Computed values

PBEsol gives the magnesium zinc oxide Mg3ZnO4 (space group Imm2) (uniaxial ε_[100] = +2%, ε_⊥ = 0) a m_h* (harmonic average over directions) of 1.849 m₀, a strain energy per atom of 2.432 meV per atom and a uniaxial normal stress (compression negative) of 3.417 GPa.
r2SCAN gives the sodium scandium fluoride NaScF4 (space group P-6) (+1% equibiaxial strain in (11-20)) (remark: doubtful) a m_h* (harmonic average over directions) of 5.963 m₀.
GLLB-SC gives SiGeSeS3 (space group P1) (remark: doubtful) a m_h* (harmonic average over directions) of 1.330 m₀.
PBE gives SrHfTa2O8 (space group Cm) (+1.5% biaxial strain in the (001) plane, other dimensions held) (remark: doubtful) a m_h* (harmonic average over directions) of 3.022 m₀.
GLLB-SC predicts that Sn2Ge2SeTe3 (space group Pm) has a m_h* (harmonic average over directions) of 0.354 m₀.
PBEsol gives the gallium aluminum antimonide GaAl4Sb5 (space group Imm2) (-1% uniaxial strain parallel to [010]) a m_h* (harmonic average over directions) of 0.146 m₀, a strain energy per atom of 0.734 meV per atom and a uniaxial normal stress (compression negative) of -0.794 GPa.
LDA predicts that the yttrium niobium oxide YNbO4 (space group P-4m2) has a m_h* (harmonic average over directions) of 1.322 m₀.
LDA predicts that ZnSiN2 (space group P3m1) has a m_h* (harmonic average over directions) of 0.734 m₀.
PBEsol gives the lithium lanthanum vanadium oxide LiLaV2O7 (space group I-4m2) (uniaxial ε_[110] = +3%, ε_⊥ = 0) (remark: doubtful: the gap is so narrow that the bands may be inverted) a m_h* (harmonic average over directions) of 1.448 m₀.
r2SCAN predicts that the aluminum gallium nitride Al5GaN6 (space group P4/mmm) (fixed Al5InN6 cell) (remark: doubtful) has a m_h* (harmonic average over directions) of 0.555 m₀.
r2SCAN+D3(BJ)-ATM predicts that the hafnium zirconium oxide HfZr4O10 (space group R-3m) (under an applied pressure of 15 GPa) has a m_h* (harmonic average over directions) of 0.711 m₀.
PBE predicts that cubic perovskite HfCaO3 (space group Pm-3m) (remark: doubtful) has a m_h* (harmonic average over directions) of 1.310 m₀.
PBEsol predicts that BaSrZr2O6 (space group P4/mmm) (remark: doubtful) has a m_h* (harmonic average over directions) of 1.205 m₀.
PBE predicts that wurtzite AlN (space group P63mc) (-0.5% biaxial strain in the (10-10) plane) has a m_h* (harmonic average over directions) of 0.663 m₀, a strain energy per atom of 0.696 meV per atom and a half-trace of the in-plane stress tensor (compression negative) of -1.993 GPa.
r2SCAN gives Ga3Al5As8 (space group P3m1) a m_h* (harmonic average over directions) of 0.248 m₀.
PBEsol gives monoclinic TaRbO3 (remark: doubtful) a m_h* (harmonic average over directions) of 5.359 m₀.
PBE gives the barium copper oxide BaCu2O2 (space group I41/amd) a m_h* (harmonic average over directions) of 0.962 m₀.
r2SCAN gives Ga2In2SeTe3 (space group Fmm2) a m_h* (harmonic average over directions) of 0.340 m₀.
PBE gives Cs4BaBr6 (space group R-3c) (+1.2% uniaxial strain along [11-20]) (remark: doubtful) a m_h* (harmonic average over directions) of 2.358 m₀.
LAK gives K2IBr (space group P4/mmm) a m_h* (harmonic average over directions) of 1.125 m₀.
LDA gives Y2InN3 (space group P-3m1) (on the lattice of Sc2InN3) (remark: doubtful: the gap is so narrow that the bands may be inverted) a m_h* (harmonic average over directions) of 0.389 m₀.
PBE predicts that the zinc lead chloride ZnPbCl6 (space group R-3) (remark: doubtful) has a m_h* (harmonic average over directions) of 0.959 m₀.
LDA gives Ge2ZrTiO6 (space group P4mm) a m_h* (harmonic average over directions) of 0.605 m₀.
PBEsol predicts that the cadmium zinc aluminum oxide CdZn2Al2O6 (space group R3m) has a m_h* (harmonic average over directions) of 1.147 m₀.
r2SCAN gives SnSi5C6 (space group P3m1) a m_h* (harmonic average over directions) of 0.593 m₀.
r2SCAN gives AgGaSeS (space group I212121) (-3% biaxial strain in the (001) plane, other dimensions held) a m_h* (harmonic average over directions) of 0.432 m₀ and a half-trace of the in-plane stress tensor (compression negative) of -4.784 GPa.
TPSS predicts that Zn5S4Se (space group Imm2) has a m_h* (harmonic average over directions) of 0.395 m₀.
PBEsol gives the indium gallium oxide InGaO3 (space group Cm) (uniaxial ε_[001] = +3%, ε_⊥ = 0) (remark: doubtful) a m_h* (harmonic average over directions) of 2.449 m₀.
mBJ gives SnZn2SiO6 (space group R3) (-1.2% equibiaxial strain in (0001)) (remark: doubtful) a m_h* (harmonic average over directions) of 2.250 m₀.
MS2 gives Zr2HfSiO8 (space group C2/m) (uniaxial ε_[100] = -3%, ε_⊥ = 0) a m_h* (harmonic average over directions) of 2.776 m₀, a strain energy per atom of 9.108 meV per atom and a uniaxial normal stress (compression negative) of -8.398 GPa.
PBEsol gives AlPO4 (space group I-4) a m_h* (harmonic average over directions) of 4.200 m₀.
PBE predicts that alpha-MgSO4 (sheared by +3.6% between the [010] and [100] axes) (remark: doubtful) has a m_h* (harmonic average over directions) of 2.232 m₀.